DFT results

| Crystal | Symmetry | System | Theory | Remark | log10 of the helium solubility (atoms per host atom) at 100 °C | log10 of the helium solubility (atoms per host atom) at 400 °C | log10 of the helium solubility (atoms per host atom) at 800 °C |
|---|---|---|---|---|---|---|---|
| TaC | Fm-3m | He in an interstitial position, at 1 bar He, assuming no compound formation | r2SCAN meta-GGA | not checked against measurements | -87.7 | -51.5 | -34.8 |